NiCoB (space group Fmmm), (110) surface plane, 3.6 Å thick by PBE -> work function 4.59 eV
Pb, (001) slab, ~7 Å thick, outermost Pb replaced by Ge by PBEsol -> work function 4.30 eV
ZrTe2 (space group P-3m1), atomically thin sheet, 2L by PW91 -> work function 4.84 eV
NiSi (space group Pmmn), (010) surface, 4.9 Å film by r²SCAN -> work function 4.65 eV; vs experiment: NiSi (Pnma): work function 4.84 eV (approximate value)
HfZrCN (space group R3m), (11-20) surface, 9.7 Å film by PBEsol -> work function 3.26 eV
Pt3Cs2S2Se2 (space group Fmm2), (110) surface plane, 8.4 Å thick by PBEsol -> work function 4.18 eV
RhLaSi3 (space group I4mm), (100) surface plane, 6.4 Å thick by PBE -> work function 3.98 eV
PdPtGeSi (space group Pmc21), (010) surface plane, 6.2 Å thick by r²SCAN -> work function 4.83 eV
RuO2 (space group P42/mnm), (001) surface plane, 7.8 Å thick by PBE -> work function 4.41 eV; vs experiment: RuO2 (P42/mnm): work function 5.1 eV
MoTiSi2 (space group P21/m), (010) surface plane, 6.0 Å thick by PBE -> work function 4.18 eV
Sn2AgLi2 (space group I41/amd), (001) surface plane, 14.9 Å thick by PBE+D3(BJ) -> work function 3.89 eV
Hf3Zr2 (space group C2/m), (001) surface, 14.5 Å film by LDA -> work function 3.32 eV
Mo2Ta (space group Cmcm), (001) surface plane, 11.2 Å thick by PBEsol -> work function 4.61 eV
AlNi2As (space group Pmc21), (010) surface plane, 5.7 Å thick by PBE -> work function 4.59 eV
MoWGeSi3 (space group Amm2), (010) surface plane, 6.8 Å thick by RPBE -> work function 4.03 eV
CuSr2O3 (space group Immm), (001) surface plane, 12.5 Å thick by PBEsol+D3(BJ) -> work function 2.19 eV
PtSc2 (space group Pnma), (001) surface plane, 8.3 Å thick by PBEsol -> work function 2.50 eV
TiZrSi2 (space group Pmc21), (010) surface plane, 5.1 Å thick by PBEsol -> work function 3.98 eV
La3In, (111) film, about 9 Å thick, with Sn for the outermost In by optB88-vdW -> work function 3.28 eV
CuSnO2 (space group P4mm), atomically thin sheet, 1L nanosheet by LDA+U (remark: doubtful) -> work function 5.61 eV
MoWTe4, As_Te (site 4 of 4) in a sheet, with 12.5% arsenic by PBE -> work function 4.31 eV
Pd2CaGe2 (space group I4/mmm), (100) surface plane, 4.4 Å thick by r²SCAN -> work function 4.07 eV
FeB-type LaSi, (010) surface plane, 8.0 Å thick by PBE -> work function 2.86 eV
VTiO4 (space group Cmmm), (100) surface plane, 12.9 Å thick by PBE (remark: doubtful) -> work function 5.66 eV